When C4 Nb2 Ti3 (312̄) (C2/m) is calculated with r2SCAN, the surface energy is 1.96 J/m².
When Ba1 Pd2 Sb2 (111) (P4/nmm) is calculated with r2SCAN, the surface energy is 0.68 J/m².
We ran r2SCAN+rVV10 on Ca2 La1 Zn1 (011) (Cmcm) and found that its surface energy is 0.73 J/m².
We ran r2SCAN+rVV10 on Bi2 Cs1 Sn2 (105) (I4/mmm) (remark: perhaps lowered by a distortion) and found that its surface energy is 0.30 J/m².
We ran r2SCAN+rVV10 on the (0001) surface of Tb3Ni13B2 (P6/mmm) and found that its surface energy is 2.33 J/m².
When the (11-1) surface of CuGa3As2Te2 (C2) is calculated with r2SCAN+rVV10 (remark: may be polar), the surface energy is 0.69 J/m².
When As1 Be1 Ge1 P1 (201̄) (Cc) is calculated with r2SCAN+rVV10, the surface energy is 1.17 J/m².
We ran r2SCAN on Mg1 P1 Sb1 Si1 (013) (I2₁2₁2₁) and found that its surface energy is 0.58 J/m².
We ran r2SCAN+rVV10 on Ag1 Al1 Hg2 Te4 (101) (I4̄) and found that its surface energy is 0.39 J/m².
We ran r2SCAN on C2 K1 N5 O2 (101̄) (P2₁/c) and found that its surface energy is 0.13 J/m².
We ran r2SCAN on the (100) surface of Cd5OS4 (I-4) and found that its surface energy is 0.64 J/m².
We ran r2SCAN on the (111) surface of MnAl3 (Pm-3m) and found that its surface energy is 0.97 J/m².
When Ca1 Te4 Y2 (101) (C2/m) is calculated with r2SCAN, the surface energy is 0.39 J/m².
When Pr4 Sn1 Te3 (001) (I4/mmm) is calculated with r2SCAN, the surface energy is 0.51 J/m².
We ran r2SCAN on B2 LiAl (110) and found that its surface energy is 0.60 J/m².
We ran r2SCAN on Bi1 Ge2 La4 (100) (I4̄2d) and found that its surface energy is 0.85 J/m².
We ran r2SCAN on K5 Na3 Nb3 O24 Ta5 (001) (P1) (remark: may be polar) and found that its surface energy is 1.08 J/m².
We ran r2SCAN on C4 Nb4 Sc1 (201) (C2/m) and found that its surface energy is 2.28 J/m².
When C4 Ta2 Ti3 (001) (C2/m) is calculated with r2SCAN, the surface energy is 2.70 J/m².
We ran r2SCAN on Ag3 Au2 Ba3 (001) (Cmcm) and found that its surface energy is 0.48 J/m².
When Ge1 Sc1 Tb1 (001) (I4/mmm) is calculated with r2SCAN, the surface energy is 0.93 J/m².
We ran r2SCAN on Co1 Fe4 V1 (202̄1) (P3m1) and found that its surface energy is 2.79 J/m².
When D03 TaW₃ (111) is calculated with r2SCAN, the surface energy is 3.81 J/m².
We ran r2SCAN on Fe1 Mn1 Si2 (001) (P2₁) and found that its surface energy is 1.89 J/m².